r2SCAN gives Ag$_{3}$Ba$_{2}$LiSn$_{4}$ (P$\bar{4}$m2) a heat of formation of -0.44 eV/atom.
LDA gives Al$_{2}$O$_{5}$Pb$_{2}$ (Immm) a m$_{h}$* (harmonic average over directions) of 1.855 mₑ.
PET-OMat-S (machine-learned potential) predicts that B2 MnNi (-2% uniaxial strain along [001]) has a ΔE vs. the undeformed cell of 0.836 meV per atom and a stress along the uniaxial loading direction (positive for tension) of -1.198 GPa.
r2SCAN gives ordered Ba$_{0.5}$Sr$_{0.5}$Sn$_{2}$O$_{3}$ (Amm2) an average electron effective mass of 0.21 mₑ.